Computed values

DFT-r2SCAN predicts that AgNb3O8 [Ibam] has a ⟨V$_{Bader}$⟩(Ag) of 17.3 Å³, a ⟨V$_{Bader}$⟩(Nb) of 8.9 Å³ and a ⟨V$_{Bader}$⟩(O) of 11.4 Å³.

r²SCAN+rVV10 gives rhombohedral La$_{3}$BiS$_{6}$ [R$\bar{3}$] a ⟨V$_{Bader}$⟩(La) of 22.4 Å³, a ⟨V$_{Bader}$⟩(Bi) of 21.4 Å³ and a ⟨V$_{Bader}$⟩(S) of 34.2 Å³.

r²SCAN+rVV10 gives KPaSe2S [P4/mmm] a ⟨V$_{Bader}$⟩(K) of 24.4 Å³, a ⟨V$_{Bader}$⟩(Pa) of 19.2 Å³, a ⟨V$_{Bader}$⟩(Se) of 39.0 Å³ and a ⟨V$_{Bader}$⟩(S) of 34.0 Å³.

DFT-r2SCAN predicts that orthorhombic Mg$_{3}$ZrRh$_{2}$ [Amm2] has a ⟨V$_{Bader}$⟩(Mg) of 7.3 Å³, a ⟨V$_{Bader}$⟩(Zr) of 19.6 Å³ and a ⟨V$_{Bader}$⟩(Rh) of 33.2 Å³.

r²SCAN+rVV10 gives triclinic Tc$_{3}$Se$_{4}$F [P$\bar{1}$] a ⟨V$_{Bader}$⟩(Tc) of 13.2 Å³, a ⟨V$_{Bader}$⟩(Se) of 25.8 Å³ and a ⟨V$_{Bader}$⟩(F) of 15.7 Å³.

DFT-r2SCAN gives monoclinic PaZrN$_{3}$ [C2/m] a ⟨V$_{Bader}$⟩(Pa) of 15.8 Å³, a ⟨V$_{Bader}$⟩(Zr) of 11.2 Å³ and a ⟨V$_{Bader}$⟩(N) of 12.9 Å³.

DFT-r2SCAN predicts that Sr4Ru3O10 [I4/mmm] has a ⟨V$_{Bader}$⟩(Sr) of 16.0 Å³, a ⟨V$_{Bader}$⟩(Ru) of 10.1 Å³ and a ⟨V$_{Bader}$⟩(O) of 12.4 Å³.

r²SCAN+rVV10 gives Tl3UTe4 [P2/c] a ⟨V$_{Bader}$⟩(Tl) of 32.2 Å³, a ⟨V$_{Bader}$⟩(U) of 22.7 Å³ and a ⟨V$_{Bader}$⟩(Te) of 42.0 Å³.

r²SCAN+rVV10 predicts that monoclinic Cd(O$_{2}$)Cl$_{2}$ [C2/m] has a ⟨V$_{Bader}$⟩(Cd) of 15.7 Å³, a ⟨V$_{Bader}$⟩(Cl) of 28.9 Å³ and a ⟨V$_{Bader}$⟩(O) of 16.5 Å³.

DFT-r2SCAN gives trigonal Zr$_{2}$Rh$_{3}$Au [P$\bar{3}$m1] a ⟨V$_{Bader}$⟩(Zr) of 12.5 Å³, a ⟨V$_{Bader}$⟩(Rh) of 18.4 Å³ and a ⟨V$_{Bader}$⟩(Au) of 19.6 Å³.

DFT-r2SCAN gives LaCo4Sn6 [I-42m] a ⟨V$_{Bader}$⟩(La) of 21.6 Å³, a ⟨V$_{Bader}$⟩(Co) of 14.1 Å³ and a ⟨V$_{Bader}$⟩(Sn) of 22.4 Å³.

DFT-r2SCAN gives rhombohedral SrAu$_{4}$In$_{2}$Al [R$\bar{3}$m] a ⟨V$_{Bader}$⟩(Sr) of 20.0 Å³, a ⟨V$_{Bader}$⟩(Au) of 26.8 Å³, a ⟨V$_{Bader}$⟩(In) of 20.8 Å³ and a ⟨V$_{Bader}$⟩(Al) of 7.6 Å³.